{"compound": "Ti4BiN2S", "space_group": "P-6m2", "system": "(11-20) surface, 6.4 Å film", "method": "r2SCAN meta-GGA", "⟨dNN⟩ [Å]": 2.185, "geometric slab thickness excluding atomic radii [Å]": 5.909, "closest atom–atom distance [Å]": 1.969}
{"compound": "Lu-Cu-In compound LuCuIn", "space_group": "P-62m", "system": "(10-10) surface, 18.9 Å film", "method": "r2SCAN meta-GGA", "⟨dNN⟩ [Å]": 2.767, "geometric slab thickness excluding atomic radii [Å]": 17.54, "closest atom–atom distance [Å]": 2.683}
{"compound": "Y-Zr compound YZr3", "space_group": "P63/mmc", "system": "(0001) surface, 10.4 Å film", "method": "r2SCAN meta-GGA", "⟨dNN⟩ [Å]": 3.073, "geometric slab thickness excluding atomic radii [Å]": 8.561, "closest atom–atom distance [Å]": 2.999}
{"compound": "chromium platinum boride Cr2Pt6B", "space_group": "Fm-3m", "system": "(111) surface, 9.2 Å film", "method": "DFT (PBEsol)", "⟨dNN⟩ [Å]": 2.223, "geometric slab thickness excluding atomic radii [Å]": 6.965, "closest atom–atom distance [Å]": 2.050}
{"compound": "Hf2PtS3Se3", "space_group": "Cm", "system": "atomically thin sheet, 2 layers", "method": "HSE06+D3", "⟨dNN⟩ [Å]": 2.499, "distance between the outermost atomic planes [Å]": 9.503, "mean interlayer distance [Å]": 6.133}
{"compound": "lanthanum gold gallium silicide LaAu2GaSi", "space_group": "P4/nmm", "system": "(100) surface, 4.3 Å film", "method": "r2SCAN meta-GGA", "⟨dNN⟩ [Å]": 2.620, "geometric slab thickness excluding atomic radii [Å]": 2.625, "closest atom–atom distance [Å]": 2.429}
{"compound": "Sr-Cu-In compound SrCu2In5", "space_group": "C2/m", "system": "(001) surface, 12.1 Å film", "method": "r2SCAN meta-GGA", "⟨dNN⟩ [Å]": 2.705, "geometric slab thickness excluding atomic radii [Å]": 11.01, "closest atom–atom distance [Å]": 2.598}
{"compound": "Pt5Cu4", "space_group": "I4/mmm", "system": "(110) surface, 11.4 Å film", "method": "r2SCAN meta-GGA", "⟨dNN⟩ [Å]": 2.641, "geometric slab thickness excluding atomic radii [Å]": 9.438, "closest atom–atom distance [Å]": 2.629}
{"compound": "Ti-Pt-Ga compound TiPtGa", "space_group": "P63/mmc", "system": "(11-20) surface, 6.5 Å film", "method": "r2SCAN meta-GGA", "⟨dNN⟩ [Å]": 2.609, "geometric slab thickness excluding atomic radii [Å]": 4.894, "closest atom–atom distance [Å]": 2.493}
{"compound": "Fe-Pt compound FePt3", "space_group": "P63/mmc", "system": "(0001) surface, 8.9 Å film", "method": "r2SCAN meta-GGA", "⟨dNN⟩ [Å]": 2.671, "geometric slab thickness excluding atomic radii [Å]": 6.679, "closest atom–atom distance [Å]": 2.654}
{"compound": "cesium aluminum antimonide Cs6AlSb3", "space_group": "P21/m", "system": "(010) surface, 12.9 Å film", "method": "r2SCAN meta-GGA", "⟨dNN⟩ [Å]": 3.303, "geometric slab thickness excluding atomic radii [Å]": 11.45, "closest atom–atom distance [Å]": 2.630}
{"compound": "Sr-Au-Bi compound Sr2Au2Bi", "space_group": "Cmmm", "system": "(110) surface, 13.5 Å film", "method": "r2SCAN meta-GGA", "⟨dNN⟩ [Å]": 3.001, "geometric slab thickness excluding atomic radii [Å]": 11.76, "closest atom–atom distance [Å]": 2.758}
{"compound": "V-Mo-Ru compound V3Mo2Ru", "space_group": "Cmmm", "system": "(010) surface, 6.4 Å film", "method": "r2SCAN meta-GGA", "⟨dNN⟩ [Å]": 2.557, "geometric slab thickness excluding atomic radii [Å]": 4.301, "closest atom–atom distance [Å]": 2.529}
{"compound": "Sb4Se3Te3", "space_group": "Immm", "system": "(010) surface, 6.0 Å film", "method": "DFT (PBEsol)", "⟨dNN⟩ [Å]": 2.776, "geometric slab thickness excluding atomic radii [Å]": 3.843, "closest atom–atom distance [Å]": 2.592}
{"compound": "MoIr2Al", "space_group": "P4/mmm", "system": "(110) surface, 6.0 Å film", "method": "r2SCAN meta-GGA", "⟨dNN⟩ [Å]": 2.564, "geometric slab thickness excluding atomic radii [Å]": 4.531, "closest atom–atom distance [Å]": 2.494}
{"compound": "Sr2CuO2ClI", "space_group": "I4mm", "system": "(100) surface, 4.0 Å film", "method": "r2SCAN meta-GGA", "⟨dNN⟩ [Å]": 2.361, "geometric slab thickness excluding atomic radii [Å]": 5.929, "closest atom–atom distance [Å]": 1.943}
{"compound": "thallium chloride", "space_group": "Fm-3m", "system": "(001) surface, 9.5 Å film", "method": "HSE06 hybrid DFT", "⟨dNN⟩ [Å]": 3.172, "geometric slab thickness excluding atomic radii [Å]": 6.368, "closest atom–atom distance [Å]": 3.159}
{"compound": "Ti-Nb-Mo compound TiNb2Mo", "space_group": "Fm-3m", "system": "(110) surface, 9.1 Å film", "method": "r2SCAN meta-GGA", "⟨dNN⟩ [Å]": 2.690, "geometric slab thickness excluding atomic radii [Å]": 6.892, "closest atom–atom distance [Å]": 2.601}
{"compound": "W-Fe-Pt compound WFePt2", "space_group": "I4/mmm", "system": "(100) surface, 5.7 Å film", "method": "DFT (PBEsol)", "⟨dNN⟩ [Å]": 2.632, "geometric slab thickness excluding atomic radii [Å]": 3.745, "closest atom–atom distance [Å]": 2.610}
{"compound": "calcium rhodium antimonide CaRhSb2", "space_group": "P4/nmm", "system": "(100) surface, 8.6 Å film", "method": "r2SCAN meta-GGA", "⟨dNN⟩ [Å]": 2.770, "geometric slab thickness excluding atomic radii [Å]": 7.024, "closest atom–atom distance [Å]": 2.524}
{"compound": "Mg-Pd-Ga compound Mg2Pd2Ga3", "system": "thin film exposing the (001) face, about 12 Å thick (on the ordered crystal's own axes), with Al for the outermost Ga", "method": "DFT (PBEsol)", "⟨dNN⟩ [Å]": 2.544, "distance between the outermost atomic planes [Å]": 11.23, "substituent–host nearest-neighbor distance in the film [Å]": 2.485}
{"compound": "Y2AuSi2", "system": "(100) film, about 10 Å thick (on the ordered crystal's own axes), with La for the outermost Y", "method": "DFT (PBEsol)", "⟨dNN⟩ [Å]": 2.670, "distance between the outermost atomic planes [Å]": 9.324, "substituent–host nearest-neighbor distance in the film [Å]": 3.038}
{"compound": "Mo-Pd compound MoPd7", "space_group": "I4/mmm", "system": "(100) surface, 9.7 Å film", "method": "r2SCAN meta-GGA", "⟨dNN⟩ [Å]": 2.668, "geometric slab thickness excluding atomic radii [Å]": 7.942, "closest atom–atom distance [Å]": 2.584}
{"compound": "barium strontium cadmium arsenide BaSrCdAs2", "space_group": "Cmc21", "system": "(110) surface, 8.7 Å film", "method": "HSE06 hybrid DFT", "⟨dNN⟩ [Å]": 2.825, "geometric slab thickness excluding atomic radii [Å]": 8.135, "closest atom–atom distance [Å]": 2.610}